Computed values

DFT-r2SCAN gives a neutral S vacancy in Ag2MgSiS4 (Pc) (S-rich) an E_form of 2.8 eV.
the study of a defect (r2SCAN, against HSE06's band edges) gives interstitial Ag in PdSi64 (P-43m) a formation energy of the defect with the Fermi level at mid-gap, under growth conditions that favour it of 2.16 eV and a formation energy of the interstitial with the Fermi level at midgap, referenced to the pure element of 2.16 eV.
DFT-r2SCAN predicts that K2SrZn2O4 (Pnna) has a mass density of 4.17 g/cm^3, a decomposition energy ΔEd (compound minus competing phases) of 27 meV atom⁻¹ and an E_coh of 3.82 eV atom⁻¹.
DFT-r2SCAN gives Cu2MnTe2 (F-43m) an atomic volume of 22 Å^3/atom.
DFT-r2SCAN predicts that the (010) surface of SrAg2In5 (Immm) (slab: large) has an OH adsorption energy using the regularized-restored SCAN (r²SCAN) functional of -1.51 eV, an OOH adsorption energy using the regularized-restored SCAN (r²SCAN) functional of 1.82 eV and an E_ads(OH) − E_ads(OOH) (r2SCAN) of -3.334 eV.
r2SCAN+rVV10 predicts that Ga2GeSiSb2 (P3m1) has a bulk modulus B of 61 GPa.
DFT-r2SCAN predicts that the (110) Ag24NbSb7S32 surface (Cm) has a γ_surf of 0.2 J m-2.
DFT-r2SCAN gives the (131) CaMg7Cd8Te4Se12 surface (P1) a γ_surf of 0.4 J m-2.
DFT-r2SCAN gives the (130) Rh2ZnB surface (Cmcm) a γ_surf of 1.7 J m-2.
HSE06+D3 gives SiS2 (P42/nmc) a computed energy band gap of 2.5 eV.
DFT-r2SCAN gives interstitial S in Li5Sr2Pd5 (Pmmm) (remark: with one Pd atom pushed out of its site) a volume occupied by a single inserted S atom of 10.6 Å^3.
DD-r2SCANH with spin-orbit coupling predicts that Sr3Al2O6 (R-3) has a DD-r2SCANH minimum direct gap minus fundamental gap of 0.02 eV.
DFT-HSE06 predicts that GaAlAsP (R3m) has a computed smallest valence-to-conduction band separation at the same k-point of 2.10 eV and a computed E_gap with SO coupling of 2.01 eV.
DFT-r2SCAN gives the (0001) surface of PbSb2O6-type SrSb2O6 (P-31m) a γ_surf of 0.9 J m-2.
r2SCAN+D4 predicts that the (001) surface of TaIrTe4 (Pmn21) has a γ_surf of 0.2 J m-2.
r2SCAN+U with 0 eV on Mn gives Mn3O4 (I41/amd) (u: Mn 0) an overpotential for the oxygen evolution reaction (OER) of 0.42 V, a Gibbs free energy change for converting adsorbed OH to adsorbed O of 1.61 eV and an OH adsorption free energy of 0.84 eV.